Simulation summary

formula; system; functional; remark; result
amorphous HfO₂ with 6.7 OH/nm²; "reaction [C4H9S]* + Hf(NMe2)4 → NMe2* + [C4H9S]Hf(NMe2)3 (Hf(NMe2)4 = tetrakis(dimethylamido)hafnium) at a full inhibitor layer of butanethiol (bound by BuSH + OH* → C4H9S* + H2O; 3.3 per nm²), less one molecule per cell,, cell footprint 1.19 nm²"; r2SCAN+rVV10; "not checked against measurements; in the adsorbed product the ligand only bridges to the surface; one patch of a glass that a learned potential made"; reaction energy (from the separated reactants to the adsorbed products) -1.28 eV
reaction Ta((CH3)3CN)(N(CH3)2)3(NH)* → Ta((CH3)3CN)(HN(CH3)2)(N(CH3)2)2N* on N-terminated ε-TaN(10-11); -; r2SCAN+rVV10//rev-vdW-DF2; this method puts whole depositions too far uphill; reaction energy (each species adsorbed separately) 0.21 eV
amorphous Al₂O₃ with 7.2 OH/nm²; reaction OH* + CF3C2H4SH → C3H4F3S* + H2O, cell footprint 1.11 nm²; optB88-vdW//r2SCAN+rVV10; "not checked against measurements; one patch of a glass that a learned potential made; the slab has a lower form"; "reaction energy (from the separated reactants to the adsorbed products) -0.96 eV; reaction energy (from the separated reactants to the separated products) -0.08 eV; desorption energy of the gaseous product 0.89 eV"
otherwise H-terminated 4H-SiC(0001̄) with bilayer steps; reaction SiH3Cl(g) → SiH3* + Cl* (dissociative adsorption) at two neighbouring atoms of a step's edge (bare Si and bare Si), cell cross-section 2.62 nm² parallel to the surface; rev-vdW-DF2//r2SCAN+rVV10; "not checked against measurements; a structure isn't fully relaxed; its electronic state is in doubt"; reaction energy (from the separated reactants to the product) -3.10 eV
SiO₂(101) (α-cristobalite) with a surface hydroxyl density of 4.9 nm⁻² in the form of single silanols; "etch step (*O)2(*S)SiF + CH3F(g) → (*O)(*S)SiF2 + *OCH3 (CH3F breaking the Si-O back bond; S in place of one of the site's O neighbours), simulation cell with a 1.63 nm² cross-section parallel to the surface"; RPBE//r2SCAN+rVV10; not checked against measurements; reaction energy (from the separated reactants to the product) 1.27 eV
the reaction Mo((CH3)3CN)2(N(CH3)2)2* → Mo((CH3)3CN)2(CH3NCH2)(N(CH3)2)* + H* on Si-terminated hexagonal MoSi2(10-11); -; r2SCAN+rVV10//rev-vdW-DF2; this method puts whole depositions too far uphill; reaction energy (each species adsorbed separately) -0.65 eV
surface reaction CH₂C(C)CH₂* + O* ⟶ CH₂C(C)CH* + OH* on the Ru(101̄5) slab; -; optB88-vdW//rev-vdW-DF2; not checked against measurements; reaction energy (each species adsorbed separately) 1.00 eV
splitting of chemisorbed CH₃C(C)N into adsorbed CH₂C(C)N and a hydrogen adatom on Al-terminated Al₃Ta(110); -; rev-vdW-DF2; not checked against measurements; reaction energy (each species adsorbed separately) 0.90 eV